Computed values

According to r2SCAN, ScK₂SbTe₄ (P2/m, #10) has a mean bond length at the K site for 6-fold coordination of 3.523 Å.